According to r2SCAN, the neutral Au vacancy (V(Au)) (site 2 of 3) in Au5In (P2/m) (periodic cell with 36 atoms) has a mean outward shift of the defect site's first shell of neighbours of -0.067 Å and a largest shift of a host atom of 0.106 Å.
According to PET-OMat-S (machine-learned potential), Pd7AuAl8 (Cm) has an elastic Debye temperature of 283.4 K.